Calculated properties

HSE06 hybrid DFT run on CrVO4-type AlPO₄ finished: calculated least direct gap = 7.37 eV
r2SCAN meta-GGA run on trigonal V₂LiF₆ (P3̄1c) finished: largest atomic moment = 2.01 μB, magnetisation = 0.60 T, size of the spin polarisation at Fermi level = 100 %, lead of parallel spins over the best other order = 7.3 meV per magnetic atom
r²SCAN+U+rVV10 run on monoclinic RuMnLiBr₆ (P2/m) finished: energy of formation = -0.97 eV/atom
r2SCAN meta-GGA run on orthorhombic Y₂LiH₆ (Immm) finished: net moment = 0.00 μB/atom
r2SCAN meta-GGA run on MnFe4B2P (I4/mcm) finished: energy of formation = -0.32 eV/atom
r²SCAN+U run on rhombohedral Mo₂Cs₃Cl₉ (R3m) finished: largest atomic moment = 2.09 μB, magnetisation = 0.16 T
HSE06 hybrid DFT run on Ra2BaAg3P3 (P-62m) finished: calculated band gap = 0.57 eV
r²SCAN+rVV10 run on monoclinic C₆Cl₂F₄ (C2/m) finished: net moment = 0.00 μB/atom